Task: estimate the rev-vdW-DF2 result for Ag on Pt's site in free-standing monolayer 1T-PtS2.
Answer: ground-state charge for electron chemical potential at midgap 0.00 e

Task: estimate the dielectric-dependent range-separated hybrid r2SCAN result for Br on Se's site in free-standing monolayer 2H-MoSe2.
Answer: ground-state charge for electron chemical potential at midgap 1 e, upper limit of the stable charge-state range 1 e and minimum stable defect charge q_min -1 e

Task: estimate the HSE result for freestanding 1T-PtSe2 monolayer with one F adatom.
Answer: ground-state charge for electron chemical potential at midgap 0.00 e, upper limit of the stable charge-state range 1 e and minimum stable defect charge q_min -1 e

Task: estimate the HSE result for substitutional O on the S site in freestanding GaS monolayer.
Answer: ground-state charge for electron chemical potential at midgap 0.00 e and unique stable charge state 0.00 e

Q: What does rev-vdW-DF2 give for substitutional point defect Pt_N in an unsupported h-BN monolayer?
A: The ground-state charge for electron chemical potential at midgap is 0.00 e.

Q: What does HSE give for substitutional Te on the Se site in freestanding InSe monolayer?
A: The ground-state charge for electron chemical potential at midgap is 0.00 e and the unique stable charge state is 0.00 e.

Task: estimate the HSE result for SH on P's site in free-standing monolayer phosphorene.
Answer: ground-state charge for electron chemical potential at midgap 0.00 e and unique stable charge state 0.00 e

Task: estimate the HSE result for Hf-site Zr in free-standing 1T-HfS2 single layer.
Answer: ground-state charge for electron chemical potential at midgap 0.00 e and unique stable charge state 0.00 e

Task: estimate the HSE result for interstitial Co inside the layer in free-standing monolayer 2H-MoTe2.
Answer: ground-state charge for electron chemical potential at midgap 0.00 e, upper limit of the stable charge-state range 1 e and minimum stable defect charge q_min -1 e

Q: What does HSE give for Cu_Mo point defect in suspended monolayer 2H-MoS2?
A: The ground-state charge for electron chemical potential at midgap is 0.00 e, the upper limit of the stable charge-state range is 1 e and the minimum stable defect charge q_min is -1 e.

Task: estimate the HSE result for Se_S point defect in suspended monolayer 2H-WS2.
Answer: ground-state charge for electron chemical potential at midgap 0.00 e and unique stable charge state 0.00 e

Task: estimate the dielectric-dependent range-separated hybrid r2SCAN result for Mn on W's site beside an adatom of H in free-standing monolayer 2H-WSe2.
Answer: ground-state charge for electron chemical potential at midgap 0.00 e, upper limit of the stable charge-state range 1 e and minimum stable defect charge q_min -1 e

Q: What does dielectric-dependent range-separated hybrid r2SCAN give for an adatom of F on the Se face on free-standing monolayer MoSSe (Janus 2H)?
A: The ground-state charge for electron chemical potential at midgap is -1 e, the upper limit of the stable charge-state range is 1 e and the minimum stable defect charge q_min is -1 e.

Q: What does rev-vdW-DF2 give for O on Te's site in free-standing monolayer GaTe?
A: The ground-state charge for electron chemical potential at midgap is 0.00 e.

Task: estimate the r2SCAN+rVV10 result for C_S in free-standing monolayer Janus 2H-WSSe.
Answer: ground-state charge for electron chemical potential at midgap 0.00 e

Task: estimate the rev-vdW-DF2 result for freestanding 1T-SnS2 monolayer with one Sn adatom.
Answer: ground-state charge for electron chemical potential at midgap 1 e